Relaxed structures from a DFT study of an O vacancy near the interface of Al2SiO5 on GaN(0001)

They can include metastable forms and reference structures, such as a clean host or a free molecule. Learned potentials proposed many of the starting structures, and made any amorphous part.

A reaction's end (Al30Ga75H6N75O75Si15, charge +2), relaxed in r2SCAN:
276
Lattice="11.4785 0 0 -0.4415 11.47 0 0.5053 -0.5656 23.5528" pbc="T T T"
N 3.589 0.925 0.043
N 4.979 6.293 0.001
N 0.997 10.135 0.044
N 0.475 1.662 0.07
N 2.707 3.962 0.091
N 8.077 5.553 0.082
N 10.284 7.843 0.061
N 7.246 8.612 0.061
N 9.384 10.873 0.086
Ga 8.46 0.723 0.513
Ga 5.385 1.498 0.506
Ga 7.574 3.735 0.57
Ga 4.516 4.514 0.596
Ga 1.429 5.294 0.643
Ga 9.878 6.007 0.63
Ga 3.639 7.535 0.585
Ga 5.856 9.837 0.591
Ga 2.812 10.563 0.621
Ga 2.249 2.193 0.709
Ga 10.694 2.998 0.672
Ga 6.712 6.833 0.658
Ga 0.591 8.327 0.659
Ga 8.948 9.084 0.742
Ga -0.328 11.379 0.733
N 8.469 0.685 2.493
N 5.399 1.444 2.488
N 7.599 3.736 2.533
N 2.294 2.19 2.633
N 10.69 2.974 2.613
N 4.516 4.494 2.564
N 1.43 5.29 2.593
N 9.828 6.034 2.584
N 6.728 6.806 2.605
N 3.619 7.555 2.56
N 0.565 8.327 2.594
N 5.849 9.879 2.55
N 2.757 10.617 2.576
N 8.951 9.097 2.657
N -0.345 11.375 2.65
Ga 6.715 0.188 3.19
Ga 3.648 0.924 3.217
Ga 8.91 2.461 3.196
Ga 5.835 3.222 3.184
Ga 2.755 3.994 3.212
Ga 11.145 4.761 3.233
Ga 8.051 5.518 3.204
Ga 4.951 6.28 3.195
Ga 10.278 7.811 3.245
Ga 7.16 8.592 3.228
Ga 4.081 9.339 3.198
Ga 9.35 10.898 3.244
Ga 0.53 1.696 3.271
Ga 1.881 7.056 3.251
Ga 1.002 10.11 3.251
N 5.834 3.217 5.147
N 6.717 0.178 5.156
N 3.635 0.927 5.181
N 0.534 1.69 5.22
N 8.921 2.45 5.157
N 2.746 3.984 5.174
N 11.142 4.749 5.183
N 8.051 5.511 5.163
N 4.948 6.278 5.155
N 1.866 7.053 5.197
N 10.27 7.819 5.193
N 7.156 8.586 5.182
N 4.07 9.344 5.161
N 0.984 10.115 5.201
N 9.359 10.89 5.194
Ga 11.57 -0.096 5.846
Ga 8.473 0.682 5.829
Ga 5.395 1.447 5.815
Ga 2.308 2.204 5.824
Ga 10.68 2.969 5.813
Ga 7.597 3.723 5.788
Ga 4.514 4.495 5.793
Ga 1.43 5.261 5.811
Ga 9.819 6.029 5.795
Ga 6.713 6.787 5.781
Ga 3.642 7.559 5.803
Ga 0.555 8.335 5.84
Ga 8.93 9.094 5.802
Ga 5.826 9.863 5.803
Ga 2.752 10.613 5.831
N 7.598 3.712 7.747
N 9.829 6.03 7.747
N 6.71 6.775 7.739
N 11.558 -0.104 7.819
N 8.473 0.673 7.798
N 5.385 1.448 7.781
N 2.294 2.198 7.799
N 10.677 2.966 7.777
N 4.508 4.487 7.756
N 1.43 5.261 7.766
N 3.64 7.552 7.753
N 0.565 8.349 7.8
N 8.935 9.086 7.757
N 5.815 9.856 7.763
N 2.74 10.608 7.801
Ga 8.056 5.501 8.325
Ga 7.158 8.572 8.337
Ga 6.697 0.163 8.405
Ga 3.626 0.917 8.418
Ga 0.513 1.689 8.406
Ga 8.916 2.461 8.423
Ga 5.835 3.236 8.411
Ga 2.75 3.992 8.402
Ga 11.145 4.75 8.377
Ga 4.938 6.268 8.388
Ga 1.885 7.047 8.393
Ga 10.272 7.818 8.375
Ga 4.056 9.317 8.432
Ga 9.341 10.856 8.439
Ga 0.984 10.13 8.481
N 8.078 5.499 10.262
N 1.896 7.041 10.332
N 10.308 7.811 10.327
N 7.154 8.554 10.272
N 6.67 0.16 10.38
N 3.61 0.919 10.39
N 0.487 1.685 10.385
N 8.92 2.462 10.407
N 5.834 3.248 10.384
N 2.74 3.997 10.385
N 11.153 4.748 10.351
N 4.943 6.25 10.361
N 4.044 9.289 10.391
N 9.294 10.842 10.429
N 0.97 10.165 10.517
Ga 6.733 6.766 10.772
Ga 2.266 2.201 10.899
Ga 9.819 6.041 10.855
Ga 0.592 8.313 10.949
Ga 5.824 9.802 10.929
Ga 8.416 0.687 10.989
Ga 5.367 1.459 10.953
Ga 10.679 2.992 10.985
Ga 7.604 3.767 11.038
Ga 4.499 4.5 11.035
Ga 1.432 5.293 10.96
Ga 8.902 9.005 11.01
Ga 11.47 -0.074 11.051
Ga 3.639 7.514 11.107
Ga 2.807 10.6 11.117
H 8.941 8.645 12.501
H 7.67 3.879 12.615
O 6.865 6.37 12.629
O 5.919 9.594 12.722
O 5.304 1.652 12.85
O 2.172 2.158 12.781
O 9.765 5.794 12.761
O 1.043 8.173 12.768
O 11.023 0.392 12.914
O 8.174 0.841 12.893
O 11.028 3.185 12.912
O 4.257 4.186 12.945
O 1.189 5.456 12.874
O 3.608 7.034 12.882
O 3.352 10.596 12.891
H 6.029 6.541 13.094
Al 0.547 1.805 13.53
Al 11.128 4.868 13.459
Al 3.787 2.318 13.625
Al 8.225 5.773 13.658
Al 6.713 1.246 13.828
Al 2.168 6.676 13.767
Al 9.491 0.122 13.901
O 8.078 10.018 14.11
Si 0.603 8.838 14.175
Si 6.423 9.807 14.184
O 10.531 8.946 14.405
O 1.355 10.239 14.413
Si 2.862 10.889 14.377
Si 4.343 4.824 14.467
O 3.377 0.991 14.723
O 8.097 7.157 14.814
O 6.365 -0.23 14.885
O 8.611 4.582 14.873
O 5.626 5.71 14.868
Al 8.94 8.714 14.944
O 7.034 2.437 14.994
O 2.999 5.559 15.098
O 1.153 7.548 15.093
O 0.673 1.681 15.207
O 4.119 3.313 15.156
O 11.134 5.253 15.243
O 5.978 8.673 15.229
O 9.586 0.706 15.485
Al 6.477 7.059 15.614
O 3.573 10.339 15.815
Si 9.703 4.749 15.992
Al 0.116 6.729 16.43
Si 6.647 2.476 16.525
O 8.81 9.3 16.517
Al 5.604 -0.359 16.604
Al 1.042 0.78 16.572
Al 3.577 2.386 16.719
O 10.065 3.332 16.738
O 5.296 1.512 16.761
O 0.752 10.53 16.841
O 1.78 3.482 16.868
Al 2.778 5.015 16.931
O 9.656 6.098 16.944
Al 9.47 1.42 17.012
O 6.563 3.936 17.154
O 2.656 0.96 17.323
O 1.471 6.142 17.401
O 6.669 6.844 17.398
O 11.164 8.094 17.441
Al 2.658 10.633 17.396
O 7.732 1.632 17.471
Al 11.701 3.226 17.591
O 3.892 6.64 17.634
O 6.552 10.231 17.651
O 11.289 1.387 17.848
O 3.981 3.874 17.759
Si 8.149 9.769 17.86
Si 0.382 9.405 17.969
O 2.025 9.046 18.185
O 4.224 10.82 18.181
O 9.321 -0.234 18.314
Al 8.503 6.74 18.25
Si 5.319 6.937 18.428
Al 2.39 7.306 18.433
Al 5.552 4.075 18.575
O 8.293 8.43 18.805
O 11.273 4.14 18.994
O 5.109 8.355 19.122
Al 5.471 10.119 19.193
O 11.212 10.199 19.177
Al 10.75 0.179 19.268
O 9.165 2.546 19.32
O 8.796 5.307 19.261
Al 7.543 1.73 19.363
O 5.55 5.654 19.4
O 6.195 2.813 19.597
Si 9.766 4.073 19.599
O 7.064 0.078 19.95
O 2.079 6.933 20.035
O 10.687 0.917 20.911
O 5.338 10.011 21.063
O 10.157 3.781 21.216
O 1.74 -0.384 21.29
O 7.692 2.005 21.297
O 1.42 2.57 21.314
O 2.339 4.723 21.319
O 9.387 7.32 21.277
O 8.036 9.863 21.324
O 4.617 2.594 21.399
O 4.083 6.674 21.448
O 6.35 7.527 21.367
O 0.24 8.635 21.442
O 2.927 9.012 21.367
Si 6.24 2.933 21.512
O 6.659 4.487 21.462
O 0.263 6.008 21.456
Si 2.448 6.351 21.491
Si 6.741 10.793 21.48
Al 9.453 2.139 21.578
Al 0.473 4.231 21.619
Al 5.697 5.909 21.594
Al 4.609 8.453 21.611
Al 7.936 8.153 21.72
Al 0.845 0.988 21.77
Al 3.061 3.196 21.798
Si 1.521 9.583 21.823
Si 10.872 7.308 21.855
H 4.04 0.358 22.575
H 8.545 5.007 22.614
H 9.898 10.229 22.62
N 7.175 -0.339 23.248
N 6.326 2.694 23.407
N 2.334 6.523 23.363
N 9.469 1.936 23.451
N 11.693 4.167 23.531
N 4.63 8.74 23.53

A reaction's end (Al30Ga75H6N75O75Si15, charge +2), relaxed in r2SCAN:
276
Lattice="11.4785 0 0 -0.4415 11.47 0 0.5053 -0.5656 23.5528" pbc="T T T"
N 3.589 0.915 0.035
N 0.99 10.126 0.04
N 0.473 1.656 0.069
N 2.705 3.953 0.082
N 8.078 5.543 0.081
N 10.278 7.835 0.057
N 7.237 8.605 0.051
N 9.379 10.864 0.085
Ga 8.453 0.707 0.516
Ga 5.385 1.492 0.495
Ga 7.569 3.731 0.571
Ga 4.52 4.504 0.569
Ga 1.421 5.282 0.626
Ga 9.877 5.998 0.615
Ga 6.701 6.821 0.629
Ga 3.642 7.52 0.55
Ga 5.847 9.827 0.575
Ga 2.811 10.547 0.599
Ga 2.25 2.186 0.693
Ga 10.697 2.992 0.673
Ga 0.581 8.32 0.652
Ga 8.94 9.07 0.728
Ga -0.332 11.37 0.723
N 8.471 0.674 2.499
N 5.4 1.436 2.485
N 7.599 3.73 2.537
N 3.621 7.544 2.544
N 5.849 9.868 2.542
N 2.295 2.18 2.622
N 10.693 2.966 2.617
N 4.518 4.483 2.551
N 1.429 5.279 2.584
N 9.828 6.025 2.58
N 6.729 6.797 2.592
N 0.563 8.317 2.591
N 8.95 9.085 2.649
N 2.758 10.604 2.564
N -0.344 11.365 2.643
Ga 6.714 0.174 3.178
Ga 3.647 0.911 3.196
Ga 8.91 2.454 3.186
Ga 5.834 3.216 3.174
Ga 2.757 3.985 3.192
Ga 11.147 4.756 3.222
Ga 8.05 5.514 3.194
Ga 4.952 6.271 3.174
Ga 1.886 7.047 3.233
Ga 10.277 7.802 3.236
Ga 7.159 8.58 3.211
Ga 4.081 9.325 3.181
Ga 1.004 10.099 3.237
Ga 9.353 10.882 3.231
Ga 0.534 1.684 3.257
N 6.721 0.164 5.15
N 5.839 3.214 5.149
N 4.954 6.271 5.143
N 3.635 0.913 5.164
N 0.54 1.677 5.21
N 8.923 2.448 5.157
N 2.75 3.974 5.163
N 11.147 4.744 5.178
N 8.053 5.505 5.167
N 1.875 7.046 5.187
N 10.272 7.812 5.193
N 7.16 8.575 5.173
N 4.076 9.332 5.155
N 0.989 10.104 5.192
N 9.367 10.873 5.185
Ga 11.576 -0.111 5.833
Ga 8.484 0.668 5.798
Ga 5.392 1.435 5.781
Ga 2.315 2.192 5.806
Ga 10.692 2.96 5.788
Ga 7.601 3.72 5.784
Ga 4.514 4.496 5.776
Ga 1.439 5.256 5.793
Ga 9.823 6.022 5.786
Ga 6.712 6.783 5.773
Ga 3.65 7.547 5.798
Ga 0.563 8.325 5.827
Ga 8.928 9.082 5.799
Ga 5.832 9.847 5.794
Ga 2.757 10.599 5.815
N 5.379 1.438 7.746
N 4.509 4.497 7.749
N 9.835 6.023 7.749
N 6.711 6.773 7.742
N 11.564 -0.12 7.812
N 8.496 0.661 7.764
N 2.305 2.184 7.787
N 10.698 2.957 7.757
N 7.604 3.711 7.783
N 1.441 5.256 7.751
N 3.658 7.536 7.757
N 0.578 8.338 7.792
N 8.93 9.075 7.765
N 5.83 9.845 7.763
N 2.747 10.591 7.79
Ga 6.714 0.172 8.35
Ga 8.06 5.532 8.314
Ga 3.63 0.895 8.405
Ga 0.527 1.671 8.389
Ga 8.953 2.43 8.367
Ga 5.802 3.217 8.355
Ga 2.753 3.983 8.384
Ga 11.163 4.74 8.353
Ga 4.957 6.264 8.422
Ga 1.9 7.039 8.389
Ga 10.284 7.82 8.363
Ga 7.159 8.555 8.369
Ga 4.066 9.305 8.421
Ga 9.349 10.843 8.438
Ga 0.993 10.117 8.476
N 6.699 0.201 10.288
N 11.181 4.735 10.32
N 8.089 5.517 10.302
N 1.917 7.034 10.331
N 10.316 7.814 10.311
N 7.149 8.525 10.323
N 3.62 0.892 10.382
N 0.493 1.668 10.365
N 8.954 2.446 10.395
N 5.809 3.233 10.364
N 2.749 3.978 10.361
N 4.972 6.234 10.41
N 4.065 9.277 10.384
N 9.296 10.838 10.436
N 0.978 10.153 10.514
Ga 7.602 3.734 10.649
Ga 9.876 6.039 10.827
Ga 5.375 1.423 10.941
Ga 2.275 2.181 10.876
Ga 5.838 9.845 10.858
Ga 8.412 0.668 11.012
Ga 10.721 2.991 10.979
Ga 1.457 5.283 10.952
Ga 6.735 6.754 10.961
Ga 0.602 8.302 10.951
Ga 8.912 8.999 11.023
Ga 11.479 -0.084 11.057
Ga 4.48 4.492 11.058
Ga 3.652 7.51 11.129
Ga 2.815 10.57 11.128
H 8.955 8.625 12.511
O 6.06 10.272 12.595
O 2.17 2.123 12.744
H 7.18 3.858 12.746
O 9.939 5.822 12.716
O 5.308 1.644 12.822
H 7.838 3.493 12.838
O 6.985 6.404 12.802
O 1.015 8.133 12.762
O 11.039 0.399 12.917
O 8.225 0.984 12.908
O 11.056 3.178 12.898
O 4.2 4.126 12.932
O 1.274 5.417 12.863
O 3.633 7.077 12.917
O 3.357 10.42 12.891
Al 0.575 1.794 13.527
Al 11.226 4.841 13.484
Al 3.766 2.252 13.614
Al 8.495 5.988 13.673
Al 6.698 1.241 13.83
Al 2.194 6.664 13.794
Al 9.513 0.215 13.929
Si 6.465 9.97 14.075
O 8.125 10.096 14.099
Si 0.588 8.797 14.177
Al 6.314 7.033 14.41
O 10.52 8.896 14.412
O 1.349 10.189 14.415
Si 2.874 10.79 14.369
Si 4.268 4.743 14.47
O 3.384 0.889 14.635
O 5.863 8.654 14.721
O 8.722 4.642 14.764
O 8.118 7.277 14.806
O 5.542 5.58 14.893
O 6.413 -0.188 14.965
O 6.976 2.481 14.968
Al 8.941 8.807 15.028
O 4.03 3.241 15.145
O 2.955 5.524 15.104
O 1.165 7.529 15.092
O 0.729 1.728 15.201
O 11.192 5.251 15.251
O 9.622 0.818 15.502
O 3.593 10.306 15.831
Si 9.732 4.778 15.979
Si 6.622 2.492 16.515
Al 0.116 6.741 16.457
O 8.855 9.53 16.531
Al 5.598 -0.317 16.649
Al 1.042 0.806 16.57
O 10.079 3.371 16.74
O 5.264 1.54 16.765
Al 3.551 2.44 16.783
O 0.761 10.558 16.832
O 1.807 3.518 16.932
O 9.669 6.121 16.921
Al 2.809 5.078 16.99
Al 9.46 1.486 17.061
O 6.593 3.935 17.172
O 2.662 0.977 17.304
O 7.69 1.603 17.431
O 1.47 6.181 17.438
O 11.151 8.14 17.395
Al 2.65 10.643 17.392
Al 0.238 3.254 17.616
O 3.885 6.622 17.686
O 6.709 6.797 17.652
O 6.523 10.204 17.672
O 4.017 3.903 17.768
O 11.306 1.413 17.851
Si 8.149 9.82 17.901
Si 0.369 9.432 17.956
Al 8.409 6.745 18.234
O 2.008 9.07 18.199
O 4.204 10.845 18.203
O 9.271 -0.154 18.386
Si 5.336 6.923 18.484
Al 2.411 7.34 18.472
Al 5.587 4.104 18.591
O 8.37 8.48 18.793
O 11.289 4.136 19.038
O 9.172 2.545 19.206
O 8.81 5.309 19.246
O 4.998 8.34 19.202
Al 5.432 10.096 19.208
O 11.193 10.232 19.158
Al 10.746 0.216 19.273
Al 7.559 1.708 19.337
O 5.426 5.62 19.522
O 6.231 2.822 19.605
Si 9.753 4.066 19.581
O 7.027 0.082 19.953
O 2.055 6.954 20.067
O 10.686 0.93 20.926
O 5.329 10.016 21.082
O 10.128 3.746 21.202
O 1.726 -0.391 21.288
O 7.729 1.997 21.276
O 1.429 2.562 21.302
O 2.324 4.725 21.315
O 9.371 7.322 21.282
O 6.347 7.516 21.346
O 8.027 9.869 21.324
O 4.633 2.64 21.387
O 0.22 5.987 21.448
O 0.23 8.628 21.44
O 2.925 9.027 21.37
Si 6.27 2.942 21.48
O 6.72 4.486 21.479
Al 5.691 5.882 21.499
Si 2.448 6.349 21.501
O 4.07 6.677 21.487
Si 6.731 10.799 21.475
Al 9.461 2.122 21.625
Al 0.457 4.221 21.581
Al 4.607 8.441 21.571
Al 7.923 8.154 21.704
Al 0.849 0.988 21.767
Al 3.064 3.204 21.784
Si 10.857 7.299 21.845
Si 1.511 9.575 21.815
H 4.044 0.345 22.566
H 8.536 4.989 22.612
H 9.889 10.222 22.618
N 7.174 -0.344 23.252
N 6.335 2.679 23.393
N 2.318 6.513 23.366
N 9.467 1.924 23.482
N 11.686 4.153 23.515
N 5.483 5.709 23.526
N 4.627 8.729 23.515

A reaction's end (Al30Ga75H6N75O75Si15, charge +2), relaxed in HSE06:
276
Lattice="11.4785 0 0 -0.4415 11.47 0 0.5053 -0.5656 23.5528" pbc="T T T"
N 3.585 0.925 0.046
N 0.469 1.661 0.077
N 2.701 3.959 0.099
N 8.073 5.549 0.087
N 10.276 7.842 0.074
N 7.233 8.602 0.066
N 0.988 10.135 0.055
N 9.376 10.869 0.094
Ga 8.455 0.717 0.516
Ga 5.383 1.493 0.502
Ga 7.573 3.736 0.573
Ga 4.512 4.514 0.59
Ga 1.421 5.293 0.645
Ga 9.869 6.008 0.636
Ga 6.694 6.822 0.646
Ga 3.634 7.53 0.563
Ga 5.847 9.831 0.586
Ga 2.807 10.56 0.617
Ga 2.244 2.192 0.71
Ga 10.691 2.997 0.677
Ga 0.58 8.329 0.668
Ga 8.935 9.079 0.742
Ga -0.337 11.378 0.736
N 8.469 0.687 2.496
N 5.4 1.446 2.485
N 7.598 3.739 2.533
N 5.848 9.881 2.547
N 2.293 2.191 2.633
N 10.69 2.977 2.616
N 4.515 4.495 2.561
N 1.428 5.292 2.595
N 9.825 6.037 2.59
N 6.724 6.807 2.6
N 3.619 7.558 2.552
N 0.561 8.33 2.602
N 2.757 10.617 2.575
N 8.946 9.098 2.657
N -0.347 11.377 2.652
Ga 6.714 0.188 3.186
Ga 3.648 0.925 3.208
Ga 8.909 2.465 3.191
Ga 5.835 3.226 3.178
Ga 2.755 3.997 3.206
Ga 11.144 4.766 3.231
Ga 8.046 5.524 3.201
Ga 4.949 6.284 3.188
Ga 1.884 7.06 3.244
Ga 10.274 7.815 3.247
Ga 7.156 8.591 3.222
Ga 4.08 9.339 3.191
Ga 1.002 10.113 3.248
Ga 9.349 10.896 3.24
Ga 0.529 1.698 3.267
N 5.839 3.229 5.141
N 6.722 0.184 5.154
N 3.639 0.931 5.172
N 0.538 1.695 5.215
N 8.923 2.463 5.151
N 2.752 3.99 5.17
N 11.145 4.758 5.181
N 8.051 5.522 5.163
N 4.953 6.286 5.151
N 1.874 7.062 5.192
N 10.27 7.828 5.198
N 7.158 8.592 5.178
N 4.076 9.35 5.158
N 0.991 10.121 5.198
N 9.363 10.892 5.19
Ga 11.574 -0.093 5.835
Ga 8.484 0.692 5.81
Ga 5.396 1.459 5.795
Ga 2.314 2.208 5.811
Ga 10.685 2.976 5.799
Ga 7.6 3.736 5.783
Ga 4.519 4.506 5.786
Ga 1.437 5.271 5.798
Ga 9.819 6.036 5.791
Ga 6.713 6.798 5.782
Ga 3.65 7.566 5.8
Ga 0.561 8.341 5.83
Ga 8.926 9.099 5.803
Ga 5.832 9.867 5.798
Ga 2.759 10.618 5.822
N 7.606 3.734 7.748
N 9.832 6.039 7.745
N 6.713 6.795 7.743
N 11.566 -0.1 7.809
N 8.497 0.694 7.772
N 5.387 1.471 7.757
N 2.304 2.202 7.787
N 10.689 2.976 7.762
N 4.519 4.506 7.752
N 1.442 5.274 7.753
N 3.655 7.562 7.753
N 0.575 8.356 7.79
N 8.931 9.096 7.767
N 5.83 9.871 7.764
N 2.752 10.615 7.795
Ga 8.054 5.528 8.33
Ga 6.717 0.198 8.352
Ga 3.639 0.924 8.403
Ga 0.522 1.694 8.383
Ga 8.929 2.479 8.403
Ga 5.841 3.252 8.397
Ga 2.76 4 8.378
Ga 11.158 4.759 8.351
Ga 4.952 6.282 8.404
Ga 1.899 7.059 8.382
Ga 10.281 7.83 8.358
Ga 7.157 8.579 8.365
Ga 4.072 9.328 8.424
Ga 9.348 10.869 8.428
Ga 0.994 10.136 8.466
N 6.705 0.232 10.295
N 11.177 4.754 10.32
N 8.081 5.539 10.272
N 1.917 7.055 10.324
N 10.322 7.823 10.307
N 7.14 8.569 10.323
N 3.632 0.922 10.384
N 0.498 1.687 10.359
N 8.941 2.492 10.392
N 5.846 3.271 10.379
N 2.749 3.996 10.353
N 4.953 6.255 10.38
N 4.075 9.302 10.392
N 9.302 10.86 10.425
N 0.984 10.169 10.501
Ga 9.848 6.048 10.816
Ga 5.389 1.478 10.924
Ga 2.276 2.204 10.867
Ga 1.453 5.299 10.925
Ga 6.727 6.773 10.891
Ga 0.602 8.319 10.937
Ga 5.843 9.89 10.873
Ga 11.487 -0.068 11.029
Ga 8.434 0.719 10.974
Ga 10.707 3.002 10.96
Ga 7.621 3.795 10.99
Ga 4.495 4.503 11.03
Ga 8.918 9.015 10.997
Ga 3.654 7.522 11.113
Ga 2.817 10.598 11.105
H 8.988 8.622 12.485
H 7.701 3.961 12.59
O 6.01 10.381 12.627
O 2.173 2.119 12.741
O 9.864 5.75 12.714
O 6.884 6.439 12.727
O 5.33 1.676 12.846
O 1.249 5.438 12.842
O 1.014 8.151 12.757
O 11.066 0.382 12.908
O 8.266 0.978 12.903
O 11.069 3.168 12.888
O 4.169 4.129 12.911
O 3.622 7.086 12.909
O 3.321 10.47 12.883
Al 11.207 4.84 13.434
Al 0.577 1.79 13.515
Al 8.326 5.736 13.543
Al 3.764 2.261 13.597
Al 6.729 1.185 13.76
Al 2.176 6.671 13.762
Al 9.546 0.162 13.895
O 8.142 10.053 14.029
Si 6.492 9.985 14.063
Si 0.58 8.791 14.174
Al 6.306 7.035 14.334
Si 4.262 4.754 14.432
O 10.518 8.914 14.418
Si 2.864 10.809 14.366
O 1.365 10.163 14.454
O 3.368 0.91 14.649
O 8.12 7.122 14.688
O 5.911 8.66 14.699
H 7.705 3.284 14.82
O 8.604 4.495 14.822
O 5.553 5.573 14.847
Al 8.907 8.677 14.91
O 6.483 -0.164 14.985
O 7.08 2.49 14.999
O 4.061 3.249 15.124
O 2.955 5.521 15.085
O 1.133 7.498 15.071
O 0.695 1.69 15.197
O 11.115 5.229 15.203
O 9.572 0.773 15.471
O 3.619 10.321 15.815
Si 9.705 4.745 15.973
Al 0.096 6.728 16.436
O 8.715 9.361 16.43
Al 5.614 -0.365 16.636
Al 1.065 0.79 16.562
Si 6.627 2.443 16.615
O 5.293 1.506 16.699
Al 3.528 2.441 16.73
O 10.061 3.338 16.725
O 1.803 3.496 16.887
O 9.646 6.096 16.896
O 0.791 10.553 16.854
Al 2.804 5.067 16.956
Al 9.482 1.361 17.056
O 6.58 3.908 17.174
O 2.683 0.973 17.293
O 1.459 6.16 17.41
O 11.159 8.133 17.381
Al 2.668 10.633 17.385
O 7.72 1.581 17.471
Al 11.703 3.225 17.567
O 4.009 3.88 17.736
O 3.878 6.596 17.675
O 6.704 6.748 17.671
O 6.53 10.191 17.671
O 11.302 1.38 17.831
Si 8.147 9.746 17.834
Si 0.396 9.408 17.956
Al 8.405 6.715 18.226
O 2.03 9.041 18.175
O 4.225 10.837 18.191
O 9.338 -0.238 18.274
Si 5.325 6.9 18.484
Al 2.405 7.308 18.459
Al 5.553 4.097 18.602
O 8.387 8.448 18.771
O 11.288 4.11 18.983
O 8.829 5.284 19.232
O 5.006 8.328 19.168
Al 5.447 10.072 19.202
O 11.226 10.201 19.163
Al 10.754 0.167 19.268
O 9.175 2.52 19.276
Al 7.551 1.725 19.404
O 5.385 5.607 19.525
O 6.202 2.808 19.591
Si 9.779 4.051 19.573
O 7.085 0.07 19.969
O 2.06 6.947 20.058
O 10.687 0.914 20.907
O 5.338 10.006 21.062
O 10.169 3.76 21.193
O 1.719 -0.388 21.304
O 7.708 2.028 21.295
O 1.427 2.569 21.327
O 2.324 4.727 21.333
O 9.379 7.302 21.304
O 8.028 9.834 21.338
O 4.626 2.64 21.401
O 6.335 7.511 21.358
O 2.916 9.033 21.381
Si 6.251 2.951 21.529
O 6.685 4.494 21.477
Al 5.66 5.889 21.531
O 0.27 6.011 21.481
Si 2.415 6.356 21.511
O 4.046 6.689 21.501
O 0.227 8.634 21.462
Si 6.743 10.772 21.482
Al 9.465 2.136 21.594
Al 0.472 4.228 21.629
Al 4.593 8.447 21.601
Al 7.92 8.126 21.728
Al 0.843 0.992 21.777
Al 3.061 3.209 21.808
Si 1.507 9.583 21.836
Si 10.863 7.305 21.871
H 4.033 0.354 22.581
H 8.534 5.003 22.621
H 9.889 10.222 22.63
N 7.175 -0.344 23.246
N 6.327 2.689 23.408
N 2.313 6.521 23.382
N 9.467 1.931 23.46
N 11.682 4.164 23.539
N 5.473 5.717 23.54
N 4.623 8.742 23.528
